DFT results

[r²SCAN+rVV10] F-terminated Si(110) (one F per surface Si atom), etch step (*Si)(*SiF)2SiF + F2(g) → (*SiF)2SiF2 + *SiF (F2 breaking the Si-Si back bond), simulation box with 1.25 nm² in-plane area: change in supercell dipole along the outward surface normal, from the pre-reaction surface to the post-reaction surface free of gaseous products = -0.06 e Å